Formula & Space group & Case & Functional & Remark & Result \\
\hline
Hf & P63/mmc & Cr on Hf's site & PBEsol on r2SCAN geometries & not checked against measurements & solution energy of Cr relative to bulk Cr 1.32 eV \\
hexagonal WC & P-6m2, #187 & Hf substituting for W & optB86b-vdW on r2SCAN geometries & not checked against measurements; may not be converged with the cell's size & heat of solution of hafnium (references: bulk Hf and bulk W) 0.68 eV \\
amorphous oxide with a metal composition of In:Ga:Zn = 3:2:1 & - & O atom (bonded to 2 Ga and 1 Zn; 3.43 Å from the defect) at interstitial H (charge -1; as a hydroxyl; nearest metals Ga at 2.5 Å, Ga at 2.6 Å, Ga at 2.6 Å, In at 2.8 Å and In at 2.8 Å) & LAK on r2SCAN geometries & such values missed their lab check; a learned potential made the glass; it may ionize in a larger cell; metals trap two of the electrons, and in HSE06 such forms are almost never as stable as charge +1; includes a lasting rearrangement of the glass; the sign means little, as η is near 1 & electric quadrupole coupling constant C_Q of the O-17 nucleus 4.36 MHz \\
cleavage of the Si-C bond in SiF$_{3}$-C$_{2}$H$_{5}$ by aqueous HF$_{2}$⁻, a cluster model for as-deposited and plasma-treated low-k dielectrics & - & 3 further explicit waters, etchant at 1 mol/L, associative path & ωB97M-V/SMD//B3LYP-D4 & this method missed its lab check & Gibbs free energy change from the separated reactants to the product complex at 25 °C -99.1 kJ mol⁻¹ \\
a regular O atom near the interface of SiO2 on Si0.5Ge0.5(001) strained to Si & - & 0.3 Å into the Si0.5Ge0.5 from interface 1, total charge +1, reaction: H in a bond of the channel → H on the interface's O & HISS & one path at one site in one model; more than one step, with one saddle converged; not checked against measurements & activation barrier in the forward direction 1.87 eV; reverse barrier 1.65 eV \\
interstitial H in amorphous In-Sn oxide (In:Sn = 1:1) & - & mean over sites & HSE06 + transition-state theory with r2SCAN prefactors & a learned potential made the glass; not checked against measurements; in r2SCAN it would probably ionise first at some sites; a larger cell would probably lower r2SCAN's barrier at some sites & log10(k/s⁻¹) of the lowest-barrier metal-to-metal H hop at 100 °C, q = -1 2.4; log10(k/s⁻¹) of the lowest-barrier metal-to-metal H hop at 250 °C, q = -1 5.5; log10(k/s⁻¹) of the lowest-barrier metal-to-metal H hop at 400 °C, q = -1 7.2 \\
the (11-21)[1-100] symmetric tilt grain boundary in hcp Ru & - & pulled along its normal at 0 K with the lateral lattice held, 40-site bicrystal 4.7 Å across at its narrowest with boundaries 13 Å apart, 450 eV cutoff, strain counted from the clean bicrystal's length, tension positive & RPBE & - & normal stress at 0% strain -0.2 GPa; normal stress at 3% strain 13.0 GPa; normal stress at 6% strain 22.6 GPa; normal stress at 9% strain 28.9 GPa; normal stress at 12% strain 31.2 GPa; normal stress at 12.75% strain 30.7 GPa \\
initial complex of ScBr$_{3}$ with SiF$_{4}$ on the gas-phase ligand-exchange pathway to ScBr$_{2}$F + SiBrF$_{3}$ & - & singlet & ωB97X-D3(BJ) & - & Si-Br bond distance (bond that forms during the reaction) 3.61 Å; Mayer bond order of the Si–Br bond formed in the reaction 0.04 \\
Si & - & defect pair of O in an interstitial position and a Pt substitutional, net spin 1 μB at charge +1 and 0 μB at charge 0 & HSE06 hybrid DFT & such energies were too low in their lab check & classical (Franck-Condon) emission energy for radiative electron capture at charge +1 0.93 eV; vertical photoionization energy for hole emission from charge state +1 0.21 eV \\
amorphous oxide with a metal composition of In:Ga:Zn = 2:1:2 & - & Ga atom (bonded to 4 O at 1.83 to 1.91 Å), defect-free, quenched sample 6 & LAK on r2SCAN geometries & such values missed their lab check; a learned potential made the glass & ⁷¹Ga quadrupole coupling C_Q (eQV_zz/h) -14.1 MHz \\
amorphous gallium zinc oxide (Ga:Zn = 1:2 in atomic ratio) with interstitial oxygen & - & at a site where it rests at charge 0 as a peroxide ion, with O bonded to Zn at 1.97 Å, Zn at 2.04 Å, Zn at 2.20 Å, and O bonded to Zn at 2.01 Å, Ga at 2.20 Å, Zn at 2.50 Å & HSE06 hybrid DFT & a learned potential made the glass; not checked against measurements, and a related check on crystals missed; a single hole may be bound too weakly; one site in one model & effective electron correlation energy (U) -0.95 eV \\
Si0.5Ge0.5(100)-(2×1), with one H on each dimer atom & - & etch step (*Ge)(*Si)(*SiH)GeH + HF(g) → (*Si)(*SiH)GeHF + *GeH (HF breaking the Ge-Ge back bond), at the Ge that starts bonded to H at 1.54, Si at 2.40, Si at 2.46 and Ge at 2.44 Å, whose 2.44 Å bond breaks, 1.22 nm² cell & r2SCAN+rVV10 & one random arrangement of the alloy & dipole change Δμ per cell along the outward surface normal (TS minus starting surface) -0.09 e Å; Hirshfeld charge at the saddle point on the F atom taking part in the reaction -0.15 e; Hirshfeld charge at the saddle point on the H atom taking part in the reaction 0.05 e; change in outward dipole moment per cell from the initial surface to the adsorbed products -0.18 e Å \\
substitutional Mo on Al sites at the Al$_{3}$Sc(111)/TaN(0001) interface (WC-type TaN, N-terminated) & - & most stable site, one solute atom per 0.87 nm², matched at 1:4 surface cells, rotated by 0°, TaN strained by -1.6% and -1.6% & r2SCAN meta-GGA & an idealized interface, with no sites tried inside the TaN; a lower, rearranged form isn't counted & distance from the Mo solute to the nearest Al atom 2.77 Å; distance from the Mo solute to the nearest Sc atom 2.81 Å; q$_{Bader}$ of the Mo solute -1.38 e; Voronoi volume of the Mo solute 16.2 Å³ \\
CH$_{2}$OH adsorbed on the Mo(321) surface with 2.4 preadsorbed Cp ligands per nm² & - & 1.67 nm² cell & optB88-vdW//rev-vdW-DF2 & the same calculation in rev-vdW-DF2 missed its lab check on clean surfaces; the layer has a lower arrangement that the search missed & formation energy E$_{f}$ with respect to gaseous CH$_{4}$, H$_{2}$O and H$_{2}$ 0.88 eV \\
PtAl2 & Fm-3m & fluorite-type structure, under a constant hydrostatic pressure of 8 GPa, in tension along [111], other stresses relaxed, stress and strain counted from the hydrostatic state & GGA-PBEsol & past the first instability in r2SCAN & true tensile stress at 25% strain 20.0 GPa; true tensile stress at 27.5% strain 21.2 GPa; true tensile stress at 30% strain 22.1 GPa; true tensile stress at 32.5% strain 22.9 GPa; true tensile stress at 33.8% strain 22.7 GPa; true tensile stress at 35% strain 21.6 GPa \\
amorphous oxide with a metal composition of In:Ga:Zn = 1:1:2 & - & O atom (neighbours Ga at 1.83 Å (which has 4 O), Zn at 2.07 Å (4 O), In at 2.16 Å (6 O), In at 2.29 Å (6 O)), defect-free, quenched sample 8, 1 eV broadening, energy scale calibrated to ZnO's measured peak & LAK with a full core hole on r2SCAN geometries & not checked against measurements; a learned potential made the glass & O K-edge absorption cross section at the 1st of 4 peaks 1.08 Mb; peak absorption cross section at the oxygen K edge (2nd peak out of 4) 1.16 Mb; σ$_{peak}$ (O K-edge XAS, peak 3 of 4) 0.56 Mb; photoabsorption cross-section σ at O K-edge peak 4 of 4 0.32 Mb \\